Calculated properties

Q: What does HSE06-D3(BJ)//r2SCAN+rVV10 give for the reaction O-H* + SiMe2(nOct)(NMe2) → O-SiMe2(nOct)* + HNMe2 (SiMe2(nOct)(NMe2) = (dimethylamino)dimethyl(octyl)silane) on amorphous Al₂O₃ with 7.2 OH per 100 Å² of surface (slab cell with a surface area of 2.22 nm²) (remark: r2SCAN+rVV10 missed its lab check on barriers; a lower path may exist; one patch of a glass that a learned potential made; the slab has a lower form)?
A: The transition-state energy (relative to the separated reactants) is -0.62 eV.

Task: estimate the r2SCAN+rVV10 result for the reaction Ru(C6H6)(chd) → Ru(chd)* + C6H6* (Ru(C6H6)(chd) = (benzene)(1,3-cyclohexadiene)ruthenium) at a full inhibitor layer of bis(dimethylamino)dimethylsilane (bound by SiMe2(NMe2)2 → SiC6H17N2* + ½ H2; 1.9 per nm²) on clean Ru(0001) surface (slab cell with a surface area of 1.57 nm²) (remark: not checked against measurements; a higher saddle may lie on the way; an unconfirmed saddle; the inhibitors move aside, over an unknown barrier).
Answer: transition-state energy (relative to the separated reactants) 0.29 eV, activation barrier (from the adsorbed state) 1.07 eV and shift of the transition-state energy by the inhibitor (inhibited less uninhibited surface, each at its best site) 3.39 eV

Q: What does ωB97M-V//r2SCAN+rVV10 give for the reaction [C4H11O2Si]* + Mo(CO)6 → [C4H11O2Si]Mo(CO)5* + CO at a full inhibitor layer of butyltrihydroxysilane (bound by Si(nBu)(OH)3 + H* → SiC4H11O2* + H2O; 2.8 per nm²), less one molecule per cell, on amorphous SiO2 with 4.1 OH per nm² (1.45 nm² cell) (remark: not checked against measurements; one patch of a glass that a learned potential made; the slab has a lower form)?
A: The transition-state energy (relative to the separated reactants) is 0.48 eV, the activation barrier (from the adsorbed state) is 1.35 eV, the reaction energy (from the separated reactants to the adsorbed products) is 0.02 eV and the reaction energy (from the separated reactants to the separated products) is 0.02 eV.

Q: What does r2SCAN+rVV10 give for the reaction HfCl4 → HfCl3* + Cl* at a full inhibitor layer of 1,3-dimethylimidazol-2-ylidene (bound by IMe → C5H7N2* + ½ H2; 3.4 per nm²), less one molecule per cell, on clean W(110) surface (slab cell with a surface area of 1.48 nm²) (remark: not checked against measurements)?
A: The transition-state energy (relative to the separated reactants) is -2.47 eV, the shift of the transition-state energy by the inhibitor (inhibited less uninhibited surface, each at its best site) is 0.55 eV and the reaction energy (from the separated reactants to the adsorbed products) is -2.63 eV.

Q: What does rev-vdW-DF2//r2SCAN+rVV10 give for the reaction Hf(NO3)4 → Hf(NO3)3* + NO3* on amorphous HfO₂ with 6.7 OH per 100 Å² of surface (slab cell with a surface area of 1.19 nm²) (remark: r2SCAN+rVV10 missed its lab check on barriers; a higher saddle may lie on the way; one patch of a glass that a learned potential made)?
A: The transition-state energy (relative to the separated reactants) is -1.75 eV.

Task: estimate the rev-vdW-DF2//r2SCAN+rVV10 result for the reaction O-[C3H9Si]* + Zr(NMe2)4 → O-Zr(NMe2)3* + [C3H9Si]NMe2 (Zr(NMe2)4 = tetrakis(dimethylamido)zirconium) at a full inhibitor layer of (dimethylamino)trimethylsilane (bound by SiMe3(NMe2) + H* → SiC3H9* + C2H7N; 3.0 per nm²) on hydroxylated ZrO₂(1̄11) in the monoclinic phase, with 4.5 bridging OH/nm² (slab cell with a surface area of 1.33 nm²) (remark: not checked against measurements; a higher saddle may lie on the way; from a constrained structure, not a true saddle).
Answer: transition-state energy (relative to the separated reactants) 3.07 eV and activation barrier (from the adsorbed state) 3.70 eV

Q: What does r2SCAN+rVV10 give for the reaction RuO4 → RuO4* (in which the surface's Si-N bond parts) at a full inhibitor layer of butylamine (bound by BuNH2 → C4H11N*; 1.7 per nm²) on NH₂/NH-terminated amorphous Si₃N₄ (4.3 NH₂/nm², 4.3 NH/nm²) (slab cell with a surface area of 1.16 nm²) (remark: not checked against measurements; from a constrained structure, not a true saddle; its edge-sharing tetrahedra may be unusually reactive; one patch of a glass that a learned potential made; the slab has a lower form)?
A: The transition-state energy (relative to the separated reactants) is 3.03 eV and the shift of the transition-state energy by the inhibitor (inhibited less uninhibited surface, each at its best site) is 2.63 eV.

Task: estimate the rev-vdW-DF2//r2SCAN+rVV10 result for the reaction Ru(EtCp)2 → C14H17Ru* + H* (by C-H scission; Ru(EtCp)2 = bis(ethylcyclopentadienyl)ruthenium) at a full inhibitor layer of benzenethiol (bound by PhSH → C6H5S* + ½ H2; 5.4 per nm²), less one molecule per cell, on clean Cu(111) surface (slab cell with a surface area of 1.48 nm²) (remark: not checked against measurements; an unconfirmed saddle; the inhibitors move aside, over an unknown barrier).
Answer: transition-state energy (relative to the separated reactants) 2.46 eV, activation barrier (from the adsorbed state) 2.98 eV and shift of the transition-state energy by the inhibitor (inhibited less uninhibited surface, each at its best site) 2.12 eV

Task: estimate the optB88-vdW//r2SCAN+rVV10 result for the reaction [C4H9S]* + Mo(MeCp)(CO)2(NO) → [C4H9S]Mo(MeCp)(CO)(NO)* + CO (Mo(MeCp)(CO)2(NO) = dicarbonyl(methylcyclopentadienyl)(nitrosyl)molybdenum) at a full inhibitor layer of butanethiol (bound by BuSH → C4H9S* + ½ H2; 5.9 per nm²), less one molecule per cell, on clean Mo(110) surface (slab cell with a surface area of 1.54 nm²) (remark: not checked against measurements; from a constrained structure, not a true saddle; the top may be a constrained point on the way into the layer).
Answer: transition-state energy (relative to the separated reactants) 1.52 eV

Task: estimate the optB88-vdW//r2SCAN+rVV10 result for the reaction TiCl4 → TiCl3* + Cl* on amorphous TiO₂ with 4.1 OH per 100 Å² of surface (slab cell with a surface area of 1.46 nm²) (remark: r2SCAN+rVV10 missed its lab check on barriers; one patch of a glass that a learned potential made).
Answer: transition-state energy (relative to the separated reactants) -0.89 eV

Task: estimate the rev-vdW-DF2//r2SCAN+rVV10 result for the reaction O-H* + GeCl4 → O-GeCl3* + HCl on amorphous Si2N2O with 1.7 NH2, 3.4 OH and 3.4 NH per nm² (1.18 nm² cell) (remark: r2SCAN+rVV10 missed its lab check on barriers; its edge-sharing tetrahedra may be unusually reactive; one patch of a glass that a learned potential made; the slab has a lower form).
Answer: transition-state energy (relative to the separated reactants) 0.09 eV

Task: estimate the r2SCAN+rVV10 result for the reaction [C6H6N]* + Ru(tmm)(CO)3 → [C6H6N]Ru(tmm)(CO)2* + CO (Ru(tmm)(CO)3 = tricarbonyl(trimethylenemethane)ruthenium) at a full inhibitor layer of aniline (bound by aniline + OH* → C6H6N* + H2O; 3.9 per nm²), less one molecule per cell, on amorphous Ta₂O₅ with 4.7 OH per 100 Å² of surface (slab cell with a surface area of 1.27 nm²) (remark: not checked against measurements; from a constrained structure, not a true saddle; one patch of a glass that a learned potential made; the slab has a lower form).
Answer: transition-state energy (relative to the separated reactants) 1.72 eV and activation barrier (from the adsorbed state) 2.35 eV